r2SCAN with half a core hole gives an O atom (neighbours Ga at 1.82 Å (which has 4 O), Zn at 1.92 Å (4 O), Zn at 1.93 Å (4 O); 2.99 Å from the defect) at an O vacancy (charge 0; the missing O was bonded to 4 Zn; nearest metals Zn at 1.5 Å, Zn at 1.5 Å, Zn at 1.8 Å, Ga at 2.9 Å and Zn at 3.0 Å) in gallium zinc oxide (amorphous, 1 Ga per 2 Zn) (remark: such values missed their lab check; a learned potential made the glass) an O K-edge NEXAFS onset shift referenced to the same atom without the defect of -0.47 eV and an O K-edge NEXAFS centroid shift referenced to the same atom without the defect of 0.04 eV. r2SCAN with a full core hole predicts that an O atom (neighbours Ga at 1.86 Å (which has 5 O), In at 2.10 Å (5 O), In at 2.10 Å (5 O); 2.57 Å from the defect) at an O vacancy (charge 0; the missing O was bonded to 3 In and 1 Zn; nearest metals In at 1.4 Å, In at 2.0 Å, In at 2.7 Å, Zn at 2.7 Å and Ga at 3.1 Å) in amorphous InGaZnO4 quenched at 3 K/ps (remark: such values missed their lab check; a learned potential made the glass; it may ionize in a larger cell) has an O K-edge NEXAFS onset shift referenced to the same atom without the defect of -0.32 eV and an O K-edge NEXAFS centroid shift referenced to the same atom without the defect of -0.09 eV. r2SCAN with half a core hole predicts that an O atom (of a hydroxyl; neighbours In at 2.16 Å (which has 5 O), In at 2.36 Å (6 O); H at 0.976 Å; 0.98 Å from the defect) at interstitial H (charge +1; as a hydroxyl; nearest metals In at 2.6 Å, In at 2.6 Å, In at 3.0 Å, In at 3.4 Å and In at 3.4 Å) in indium gallium oxide (amorphous, 1 In per 1 Ga) (remark: such values missed their lab check; a learned potential made the glass) has an O K-edge NEXAFS onset shift referenced to the same atom without the defect of 2.36 eV and an O K-edge NEXAFS centroid shift referenced to the same atom without the defect of 1.17 eV. r2SCAN with half a core hole gives an O atom (neighbours Ga at 1.83 Å (which has 4 O), Zn at 1.89 Å (3 O), Zn at 2.06 Å (4 O); 3.32 Å from the defect) at an O vacancy (charge 0; the missing O was bonded to 2 Ga and 1 Zn; nearest metals Ga at 1.2 Å, Ga at 1.5 Å, Zn at 2.7 Å, Ga at 3.5 Å and Zn at 3.6 Å) in gallium zinc oxide (amorphous, 2 Ga per 1 Zn) (remark: such values missed their lab check; a learned potential made the glass; includes a lasting rearrangement of the glass) an O K-edge NEXAFS onset shift referenced to the same atom without the defect of -0.05 eV and an O K-edge NEXAFS centroid shift referenced to the same atom without the defect of -0.03 eV. LAK with a full core hole on r2SCAN geometries gives an O atom (of a hydroxyl; neighbours Ga at 1.85 Å (which has 4 O), In at 2.22 Å (6 O); H at 0.969 Å; 0.97 Å from the defect) at interstitial H (charge +1; as a hydroxyl; nearest metals Ga at 2.5 Å, In at 2.7 Å, Ga at 2.8 Å, In at 3.1 Å and Ga at 3.2 Å) in amorphous In-Ga-Zn oxide (In:Ga:Zn = 1:4:1) (remark: such values missed their lab check; a learned potential made the glass) an O K-edge NEXAFS onset shift referenced to the same atom without the defect of 2.18 eV and an O K-edge NEXAFS centroid shift referenced to the same atom without the defect of 0.90 eV. r2SCAN with a full core hole predicts that the O atom (of those within 4 Å) whose 1s level changes most at an O vacancy (charge +2) in amorphous InGaZnO_x (In/Ga/Zn molar ratio 4/2/3) (remark: such values missed their lab check; a learned potential made the glass; some sites aren't minima in HSE06; some sites include a lasting rearrangement of the glass) has a mean O K-edge threshold shift with respect to the defect-free structure at the same site, 5 sites bonded to 2 In, 1 Ga and 1 Zn of 0.11 eV, a per-atom defect-induced shift of the O K-edge onset, averaged over the 3 O sites coordinated by 3 In of -0.03 eV, a site-averaged O K-edge onset shift ΔE_onset for O bonded to 3 In and 1 Zn (3 sites, relative to the same atom in the defect-free cell) of -0.50 eV, an O K-edge XAS center-of-mass shift vs. the same atom with no defect (avg. of 24 sites) of -0.07 eV, a shift in the centre of gravity of the O K-edge absorption with respect to the same atom in the absence of the defect, minimum across 24 sites of -0.50 eV and an O K-edge absorption centroid shift relative to the same atom without the defect, maximum over 24 sites of 0.39 eV. r2SCAN with a full core hole gives the O atom (of those within 4 Å) whose 1s level changes most at an O vacancy (charge 0) in amorphous InGaZnO_x (In/Ga/Zn molar ratio 1/2/1) (remark: such values missed their lab check; a learned potential made the glass; some sites include a lasting rearrangement of the glass) a site-averaged O K-edge onset shift ΔE_onset for O bonded to 1 In and 2 Ga (4 sites, relative to the same atom in the defect-free cell) of -0.29 eV, a mean O K-edge threshold shift with respect to the defect-free structure at the same site, 9 sites bonded to 1 In, 1 Ga and 1 Zn of -0.26 eV, a mean O K-edge threshold shift with respect to the defect-free structure at the same site, 3 sites bonded to 1 In, 1 Ga and 2 Zn of -0.42 eV, an O K-edge XAS center-of-mass shift vs. the same atom with no defect (avg. of 32 sites) of 0.00 eV, a shift in the centre of gravity of the O K-edge absorption with respect to the same atom in the absence of the defect, minimum across 32 sites of -0.37 eV and an O K-edge absorption centroid shift relative to the same atom without the defect, maximum over 32 sites of 0.75 eV. r2SCAN with a full core hole gives an O atom (neighbours Ga at 1.87 Å (which has 4 O), Zn at 1.96 Å (4 O), Zn at 2.02 Å (3 O), Zn at 2.26 Å (4 O); 2.62 Å from the defect) at an O vacancy (charge 0; the missing O was bonded to 1 Ga and 2 Zn; nearest metals Ga at 1.5 Å, Zn at 1.5 Å, Zn at 1.8 Å, Ga at 3.1 Å and Zn at 3.2 Å) in amorphous Ga-Zn oxide (Ga:Zn = 1:5) (remark: such values missed their lab check; a learned potential made the glass) an O K-edge NEXAFS onset shift referenced to the same atom without the defect of -0.09 eV and an O K-edge NEXAFS centroid shift referenced to the same atom without the defect of -0.14 eV. r2SCAN with half a core hole gives an O atom (of a hydroxyl; neighbours Ga at 1.97 Å (which has 4 O), In at 2.16 Å (5 O), Zn at 2.35 Å (5 O); H at 0.994 Å; 0.99 Å from the defect) at interstitial H (charge +1; as a hydroxyl; nearest metals Ga at 2.3 Å, In at 2.5 Å, Ga at 2.8 Å, In at 2.9 Å and Zn at 3.0 Å) in amorphous InGaZnO_x (In/Ga/Zn molar ratio 5/1/3) (remark: such values missed their lab check; a learned potential made the glass; includes a lasting rearrangement of the glass) an O K-edge NEXAFS onset shift referenced to the same atom without the defect of 1.72 eV and an O K-edge NEXAFS centroid shift referenced to the same atom without the defect of 1.45 eV.